{"compound": "Ti₂N₂O", "space_group": "Cmc2₁", "system": "ε_[001] = -3%, uniaxial", "method": "SevenNet-0 (machine-learned potential)", "mean atomic volume [Å3/atom]": 16.2}
{"compound": "LiBaBi", "space_group": "P6̄2m", "method": "r2SCAN+D3(BJ)", "theoretical band gap [eV]": 0.91}